Task: estimate the DFT (PBEsol) result for the band of the bend of OH bonded to Si (mixed with the Si-O stretch of OH bonded to Si; motion of the slab's own bonds; the 2nd highest in wavenumber of 3 such; one mode per cell) at the reacting site before the step Hf-O-H* + TiCl4 → Hf-O-TiCl3* + HCl (earlier: HfCl4 binds at O-H and loses Cl as HCl, then H2O replaces the grafted group's Cl with OH, releasing HCl (three times)) on Q³ α-cristobalite SiO<sub>2</sub>(101) surface (4.9 SiOH nm⁻²) (1.6 nm² cell) (remark: such values missed their lab check in r2SCAN+rVV10).
Answer: harmonic wavenumber 991 cm-1